First-principles data

When Ba3Ni2Cr(P2O7)3 [P-1] is calculated with r2SCAN+U, the volume is 13.1 Å³ per atom.
We ran r²SCAN on Au7 Hf2 Y1 [#129] and found that its volume is 19.0 Å³ per atom.